Calculated properties

crystal  system  method  shortest interfacial O–Rh bond, adsorbate O to surface Rh [Å]  C-H bond length of the adsorbed species [Å]  C-O bond length of the adsorbed species [Å]
CH3O adsorbed on Rh(111) precovered with 2.5 Me-amd per nm²  1.57 nm² cell, Me-amd: N,N'-dimethylacetamidinate  rev-vdW-DF2  2.12  1.11  1.42